Simulation summary

With RPBE//rev-vdW-DF2, we obtain for Sc(N(CH3)2)3 adsorbed on Al/Sc-terminated Al3Sc(111) precovered with 5.4 C2H5 per nm² (2.03 nm² of surface per periodic cell) (remark: the same calculation in rev-vdW-DF2 missed its lab check on clean surfaces) an adsorption energy (negative values indicate binding) of 0.34 eV.
With HSE06-D3//r2SCAN+rVV10, we obtain for InMe3 adsorbed on Ge(111), with one H on each top Ge atom (coverage 0.80 per nm², intact) (remark: not checked against measurements; at best metastable, as a reacted form is lower in r2SCAN+rVV10) an E_ads (negative for stable adsorption) of -0.58 eV.